Simulation summary

We ran GGA-PBEsol on β-magnesium diphosphate in C2/m, monoclinic and found that its m_h* (harmonic average over directions) is 2.180 m₀ and its median energy of optical excitations is 12.39 eV.
When KFeO3 in Pm-3m, cubic (parallel magnetic moments) is calculated with mBEEF, the atomic volume is 11 A^3/atom.
We ran DFT-LDA on arsenic(III) telluride (As2Te3) in Pnma, orthorhombic (remark: doubtful: the gap is so narrow that the bands may be inverted) and found that its m_h* (harmonic average over directions) is 0.189 m₀. Experimentally, As2Te3 (monoclinic, P21/c) has a hole mass of 0.5 m_e (density-of-states).
When an isolated sheet of ScSb3Se4Te2 is calculated with DFT-LDA (remark: doubtful), the electron affinity χ is 5.0 eV.
We ran MS1 on Ra2LaOsO6 in Fm-3m, cubic (under biaxial strain of +3% in the (001) plane) and found that its maximum local spin moment is 2.112 μB, its median energy of optical excitations is 7.071 eV, its strain energy is 22.41 meV per atom and its direction-averaged in-plane stress σ_ip (positive for tension) is 7.101 GPa.
When RuIrCo in Pmm2 is calculated with r²SCAN, the average DOS within approximately ±0.2 eV of the Fermi level is 1.041 states/eV per atom, the spin polarisation near the Fermi level is -28.35 % and the maximum local spin moment is 1.941 μB.
We ran HSE on MnCuSi in Cm, monoclinic and found that its calculated band gap is 0.0 eV.
When CuSn2O3 in P4mm, tetragonal is calculated with r2SCAN+D3(BJ), the ΔH_f is -1.1 eV/atom.